DFT results

## GaTaO4 (Pnc2), (010) surface, 11.6 Å film
HISS results
ionization potential: 9.75 eV

## HfSnSSe3 (Pm), sheet, 2 layers
r²SCAN+D3(BJ) results
ionization potential: 6.22 eV

## PbSr₄S₅ (100) surface (I4/mmm), thickness t = 8.4 Å
r2SCAN results
ionization potential: 4.45 eV

## Ge₂SnF₈, neutral tin-on-germanium antisite in a sheet, 33-atom supercell
PBEsol results
remark: doubtful
ionization potential: 6.85 eV

## Zn2SiF8 (C2/m), (001) surface, 8.5 Å film
mBEEF results
ionization potential: 9.15 eV

## InAgSeTe (010) surface (Cc), thickness t = 4.4 Å
PBEsol results
ionization potential: 5.68 eV

## WMoAl2N4 (P3m1), (11-20) surface, 4.5 Å film
r2SCAN results
ionization potential: 3.54 eV

## LaNa₃Cl₆ (112̄0) surface (R3̄), thickness t = 10.5 Å
PBEsol results
ionization potential: 6.88 eV